formula & space group & method & result \\
\hline
MgZr₁₂Al₃ & P4/mmm & r2SCAN meta-GGA & bare Drude plasma energy 2.99 eV; energy of the lowest plasmon mode 15.95 eV; plasmonic figure of merit −ε′/ε″ at 633 nm 0.03; solar absorptance α_s (opaque) 38 %; T_lum (film thickness 10 nm) 20 %; spectral width of the indefinite-permittivity range 0.00 eV \\
Y₃ThRu₄ & R3̄m & r2SCAN meta-GGA & bare Drude plasma energy 4.34 eV; energy of the lowest plasmon mode 11.81 eV; plasmonic figure of merit −ε′/ε″ at 633 nm 0.05; solar absorptance α_s (opaque) 42 %; T_lum (film thickness 10 nm) 32 %; spectral width of the indefinite-permittivity range 0.00 eV \\
LaCoRuGa₂ & I4̄m2 & r2SCAN meta-GGA & bare Drude plasma energy 2.17 eV; minimum unscreened plasma energy over polarizations 2.02 eV; energy of the lowest plasmon mode 13.76 eV; plasmonic figure of merit −ε′/ε″ at 633 nm 0.15; solar absorptance α_s (opaque) 44 %; T_lum (film thickness 10 nm) 29 % \\
Sr₂Rh₃Ir & R3̄m & r2SCAN meta-GGA & bare Drude plasma energy 4.27 eV; minimum unscreened plasma energy over polarizations 4.08 eV; energy of the lowest plasmon mode 9.41 eV; plasmonic figure of merit −ε′/ε″ at 633 nm 0.67; solar absorptance α_s (opaque) 33 %; T_lum (film thickness 10 nm) 24 % \\
WMoNi₆ & Pmm2 & r2SCAN meta-GGA & bare Drude plasma energy 3.77 eV; minimum unscreened plasma energy over polarizations 2.50 eV; energy of the lowest plasmon mode 15.56 eV; solar absorptance α_s (opaque) 37 %; T_lum (film thickness 10 nm) 9 %; spectral width of the indefinite-permittivity range 0.00 eV \\
Y₆RhAu₅ & Immm & r2SCAN meta-GGA & bare Drude plasma energy 4.77 eV; minimum unscreened plasma energy over polarizations 4.24 eV; energy of the lowest plasmon mode 12.02 eV; plasmonic figure of merit −ε′/ε″ at 633 nm 0.51; solar absorptance α_s (opaque) 38 %; T_lum (film thickness 10 nm) 53 % \\
Ta₃Nb₃Sb₂ & Pmm2 & r2SCAN meta-GGA & bare Drude plasma energy 2.47 eV; energy of the lowest plasmon mode 20.39 eV; solar absorptance α_s (opaque) 41 %; T_lum (film thickness 10 nm) 16 %; spectral width of the indefinite-permittivity range 0.00 eV; mean imaginary part of the interband dielectric function from 800 to 2500 nm 46 \\
Mg₂Rh₅SiP₂ & P4/mbm & r2SCAN meta-GGA & bare Drude plasma energy 4.53 eV; minimum unscreened plasma energy over polarizations 2.99 eV; energy of the lowest plasmon mode 20.19 eV; solar absorptance α_s (opaque) 44 %; T_lum (film thickness 10 nm) 31 %; spectral width of the indefinite-permittivity range 0.00 eV \\
NpMn₂ & Fd3̄m & r2SCAN meta-GGA & bare Drude plasma energy 2.87 eV; energy of the lowest plasmon mode 10.18 eV; plasmonic figure of merit −ε′/ε″ at 633 nm 0.54; solar absorptance α_s (opaque) 36 %; T_lum (film thickness 10 nm) 20 %; mean imaginary part of the interband dielectric function from 800 to 2500 nm 51 \\
Zr₂Pd₂Ag₂InAl & P4̄m2 & r2SCAN meta-GGA & bare Drude plasma energy 3.69 eV; minimum unscreened plasma energy over polarizations 3.51 eV; energy of the lowest plasmon mode 13.03 eV; solar absorptance α_s (opaque) 50 %; T_lum (film thickness 10 nm) 34 %; spectral width of the indefinite-permittivity range 0.00 eV \\
Mg₃RhAg₂In₃ & P6̄2m & r2SCAN meta-GGA & bare Drude plasma energy 5.16 eV; minimum unscreened plasma energy over polarizations 4.26 eV; energy of the lowest plasmon mode 11.25 eV; plasmonic figure of merit −ε′/ε″ at 633 nm 0.35; solar absorptance α_s (opaque) 32 %; T_lum (film thickness 10 nm) 21 % \\
Ca₂Cu₄GaSn₃ & P4̄m2 & r2SCAN meta-GGA & bare Drude plasma energy 5.92 eV; minimum unscreened plasma energy over polarizations 5.61 eV; energy of the lowest plasmon mode 12.95 eV; plasmonic figure of merit −ε′/ε″ at 633 nm 0.92; solar absorptance α_s (opaque) 34 %; T_lum (film thickness 10 nm) 42 % \\